At the PET-MAD-S 1.6 (machine-learned potential) level, tetragonal Ba2OPo (P4/nmm) (remark: without LO-TO splitting) shows an ω_max(Γ) of 366 cm-1.
At the PBEsol level, tetragonal Ba2MgSe2F2 (P-4m2) (remark: without LO-TO splitting) shows an ω_max(Γ) of 338 cm-1.
According to EAM (force field), MoAu (Pm-3m) (remark: without LO-TO splitting) has an ω_max(Γ) of 153 cm-1.
According to PET-OMat-S (machine-learned potential), Sn2Ge9Si5 (R3m) (remark: without LO-TO splitting) has an ω_max(Γ) of 434 cm-1.